Simulation summary

C (carbon) in Fd-3m, No. 227, substitutional cobalt impurity, defect charge +1, concentration 1e20 cm⁻³, carrier-phonon scattering not included | r²SCAN + T-matrix and Boltzmann transport (remark: this method missed its lab check on dopants that give free carriers) | k<sub>L</sub> (T = 200 K) 1040 W/mK | k<sub>L</sub> (T = 400 K) 543 W/mK | k<sub>L</sub> (T = 600 K) 458 W/mK
α-Al2O3 in R-3c, Hf on Al's site, neutral, 1 unpaired electron, 1e20 defects/cm³, averaged over directions | r²SCAN + T-matrix and Boltzmann transport (remark: this method missed its lab check; leaves out scattering by the defect's spin or reorientation; may not be converged in the phonon mesh) | k<sub>L</sub> (T = 200 K) 41.2 W/mK | k<sub>L</sub> (T = 400 K) 20.4 W/mK | k<sub>L</sub> (T = 600 K) 14.1 W/mK